Computed values

Crystal; Symmetry; Case; Method; Remark; Result
alpha-Al2O3; -; complex of a Ca-for-Al substitution and a Ge-for-Al substitution (CaAl–GeAl), global-minimum configuration found for each charge state; DD-r2SCAN; "the supercell may bias an open shell's anisotropy; not checked against measurements"; "sensitivity of the defect formation energy to biaxial tensile strain in the (001) plane, charge state +1, electron chemical potential at the VBM -319 meV/%; lowest slope of formation energy vs. tensile strain among defect orientations, uniaxial stress along [100], charge +1, Fermi level at the valence band maximum -146 meV/%; max ∂E_form/∂ε for [100] uniaxial stress, tension positive, maximum taken over orientations, charge state q = +1, ε_F = VBM -91 meV/%"
β-Ga2O3; No. 12; complex of a Fe-for-Ga substitution and a Li-for-Ga substitution (FeGa–LiGa), global-minimum configuration found for each charge state; DD-r2SCAN; "the supercell may bias an open shell's anisotropy; not checked against measurements"; "sensitivity of the defect formation energy to biaxial tensile strain in the (001) plane, charge state -2, electron chemical potential at the VBM -95 meV/%; slope of defect formation energy vs. tensile strain, uniaxial stress along [100], charge -2, Fermi level at the valence band edge -17 meV/%"
monoclinic HfO2; No. 14; complex of a Sc-for-Hf substitution and a Si-for-Hf substitution (ScHf–SiHf), global-minimum configuration found for each charge state; DFT (r2SCAN); "the supercell may bias an open shell's anisotropy; not checked against measurements"; "sensitivity of the defect formation energy to biaxial tensile strain in the (001) plane, charge state -2, electron chemical potential at the VBM -67 meV/%; slope of defect formation energy vs. tensile strain, uniaxial stress along [100], charge -2, Fermi level at the valence band edge -129 meV/%"
rhombohedral AlLaO3; -; complex of a Sr-for-La substitution and H at an interstitial site (Sr(La)–H(i)), global-minimum configuration found for each charge state; hybrid DFT (HSE06); "rough, as the host's stress is far from linear; the supercell may bias an open shell's anisotropy; depends on the cell's size; not checked against measurements"; "sensitivity of the defect formation energy to biaxial tensile strain in the (001) plane, charge state +1, electron chemical potential at the VBM -89 meV/%; lowest slope of formation energy vs. tensile strain among defect orientations, uniaxial stress along [100], charge +1, Fermi level at the valence band maximum -71 meV/%; max ∂E_form/∂ε for [100] uniaxial stress, tension positive, maximum taken over orientations, charge state q = +1, ε_F = VBM 46 meV/%"
bixbyite In2O3; Ia-3; Mg on In's site next to Sn on In's site, in its lowest form at each charge; DFT (r2SCAN); "the supercell may bias an open shell's anisotropy; not checked against measurements"; "biaxial strain coefficient of the defect formation energy ((001) plane, tensile positive), lowest value over all orientations, charge state +1, Fermi energy at the valence-band edge 46 meV/%; maximum dE_f/dε over defect orientations for biaxial tensile strain in the (001) plane, q = +1, E_F at the VBM 114 meV/%; lowest slope of formation energy vs. tensile strain among defect orientations, uniaxial stress along [110], charge +1, Fermi level at the valence band maximum 5 meV/%; max ∂E_form/∂ε for [110] uniaxial stress, tension positive, maximum taken over orientations, charge state q = +1, ε_F = VBM 70 meV/%"
m-O2Zr; -; complex of a Ti-for-Zr substitution and a native O interstitial (Ti(Zr)–O(i)), global-minimum configuration found for each charge state; DFT (r2SCAN); "the supercell may bias an open shell's anisotropy; not checked against measurements"; "sensitivity of the defect formation energy to biaxial tensile strain in the (001) plane, charge state +1, electron chemical potential at the VBM 99 meV/%; slope of defect formation energy vs. tensile strain, uniaxial stress along [100], charge +1, Fermi level at the valence band edge -3 meV/%"
α-quartz O2Si; -; complex of an Al-for-Si substitution and H at an interstitial site (Al(Si)–H(i)), global-minimum configuration found for each charge state; HSEsol; "the supercell may bias an open shell's anisotropy; not checked against measurements"; "sensitivity of the defect formation energy to biaxial tensile strain in the (001) plane, charge state +1, electron chemical potential at the VBM -58 meV/%; lowest slope of formation energy vs. tensile strain among defect orientations, uniaxial stress along [100], charge +1, Fermi level at the valence band maximum -52 meV/%; max ∂E_form/∂ε for [100] uniaxial stress, tension positive, maximum taken over orientations, charge state q = +1, ε_F = VBM 8 meV/%"
cubic O3Sc2; -; complex of a Mg-for-Sc substitution and a N-for-O substitution (MgSc–NO), global-minimum configuration found for each charge state; DD-r2SCAN; "the supercell may bias an open shell's anisotropy; not checked against measurements"; "biaxial strain coefficient of the defect formation energy ((001) plane, tensile positive), lowest value over all orientations, charge state +2, Fermi energy at the valence-band edge -100 meV/%; maximum dE_f/dε over defect orientations for biaxial tensile strain in the (001) plane, q = +2, E_F at the VBM 3 meV/%; lowest slope of formation energy vs. tensile strain among defect orientations, uniaxial stress along [110], charge +2, Fermi level at the valence band maximum -47 meV/%; max ∂E_form/∂ε for [110] uniaxial stress, tension positive, maximum taken over orientations, charge state q = +2, ε_F = VBM 44 meV/%"
ordered Hf0.5Zr0.5O2; No. 7; complex of a Si-for-Hf substitution and a W-for-Hf substitution (SiHf–WHf), ordered alloy, lowest-energy configuration for each charge state; DFT (r2SCAN); "the supercell may bias an open shell's anisotropy; not checked against measurements"; "formation energy sensitivity to equibiaxial tensile strain in the (001) plane for the defect with charge 0, ∂E_form/∂ε -82 meV/%; strain derivative of the defect formation energy under uniaxial tension along [100], charge state 0 -67 meV/%"
rutile GeO2; No. 136; Fe-for-Ge substitution (FeGe), global-minimum configuration found for each charge state; DD-r2SCAN; "the supercell may bias an open shell's anisotropy; not checked against measurements"; "sensitivity of the defect formation energy to biaxial tensile strain in the (001) plane, charge state -1, electron chemical potential at the VBM -97 meV/%; slope of defect formation energy vs. tensile strain, uniaxial stress along [100], charge -1, Fermi level at the valence band edge -25 meV/%"
hexagonal La2O3; -; complex of a Hf-for-La substitution and an Y-for-La substitution (HfLa–YLa), global-minimum configuration found for each charge state; DD-r2SCAN; "the supercell may bias an open shell's anisotropy; not checked against measurements"; "formation energy sensitivity to equibiaxial tensile strain in the (001) plane for the defect with charge 0, ∂E_form/∂ε 206 meV/%; minimum ∂E_form/∂ε over orientations, uniaxial tension along [100] with lateral relaxation, charge state 0 3 meV/%; strain sensitivity of the defect formation energy under [100] uniaxial tensile stress, signed maximum over orientations (q = 0) 59 meV/%"
rutile O2Sn; No. 136; complex of a Sb-for-Sn substitution and a Sn vacancy defect (SbSn–VSn), global-minimum configuration found for each charge state; DD-r2SCAN; "the supercell may bias an open shell's anisotropy; not checked against measurements"; "sensitivity of the defect formation energy to biaxial tensile strain in the (001) plane, charge state -2, electron chemical potential at the VBM -129 meV/%; lowest slope of formation energy vs. tensile strain among defect orientations, uniaxial stress along [100], charge -2, Fermi level at the valence band maximum -35 meV/%; max ∂E_form/∂ε for [100] uniaxial stress, tension positive, maximum taken over orientations, charge state q = -2, ε_F = VBM -16 meV/%"